w-AlN:La with La at 33.3% of cation sites, stress-free, Al₃₂La₁₆N₄₈ SQS supercell, one configuration, monodomain / HSE06 (remark: the same calculation in r2SCAN+rVV10 missed its lab check) / piezoelectric charge coefficient (d33): 9.9 pm/V / piezoelectric charge coefficient (d31): -5.9 pm/V / piezoelectric charge coefficient (d15): -17.0 pm/V / substrate-clamped piezoelectric response d33,f along c: 4.76 pm/V
MoO₂Br₂ + BCl₃ → MoO(BCl₂O)Br₂Cl (addition, gas phase) / transition-state theory with Eckart tunneling on ωB97M-V//ωB97X-D3(BJ) (remark: not checked against measurements; may be far slower at low pressure) / common logarithm of the limiting high-pressure reaction probability per collision at 100 °C: -7.6 / common logarithm of the limiting high-pressure reaction probability per collision at 200 °C: -7.3 / common logarithm of the limiting high-pressure reaction probability per collision at 300 °C: -7.0 / common logarithm of the limiting high-pressure reaction probability per collision at 400 °C: -6.9